Simulation summary

| crystal | space group | theory | remark | formation energy [eV per atom] | measured |
|---|---|---|---|---|---|
| MgSr$_{2}$Cl$_{6}$ | C2/m | r2SCAN+D3(BJ) | - | -2.61 | - |
| NbAg2 | Immm | HSE06 hybrid DFT | - | 0.35 | - |
| MgCdHg2Te4 | P4mm | BEEF-vdW | - | -0.22 | - |
| Sc4Ga3Ge | Pmm2 | r2SCAN-L | doubtful: it includes the strain energy of another functional's geometry | -0.70 | - |
| Nb3ZrSi2Sn2 | P-6m2 | PET-OMat-S (machine-learned potential) | - | -0.31 | - |
| CoPtGe8 | C222 | DFT (PBEsol) | - | -0.14 | - |
| Ga$_{2}$Sr$_{4}$C | I4$_{1}$/amd | DFT (PBEsol) | - | 0.08 | - |
| Co$_{3}$Nb | I4/mmm | r2SCAN meta-GGA | doubtful: it includes the strain energy of another functional's geometry | 0.01 | Co3Nb (phase not stated): formation enthalpy = -14.1 kcal/mol (298 K) |
| Sn$_{3}$VS$_{4}$Te$_{4}$ | C2 | MACE-MPA-0 (machine-learned potential) | - | -0.34 | - |
| P$_{2}$O$_{2}$Te | I4/mmm | SCAN+rVV10 | - | -0.20 | - |
| NbCuCo | P63/mmc | r2SCAN meta-GGA | - | 0.04 | - |
| AlGaCuPt | F-43m | DFT (PBEsol) | - | -0.47 | - |
| Al$_{2}$Ti$_{5}$C$_{2}$N | R-3m | DFT-LDA | doubtful: it includes the strain energy of another functional's geometry | -1.07 | - |
| CdIn$_{2}$Te$_{2}$ | P2$_{1}$/m | r2SCAN meta-GGA | - | -0.26 | - |
| Hg$_{3}$Mg$_{3}$Se$_{5}$Te | P3m1 | PBEsol+D3 | doubtful: it includes the strain energy of another functional's geometry | -0.65 | - |
| AgRuW$_{2}$ | P4/mmm | DFT-LDA | - | 0.40 | - |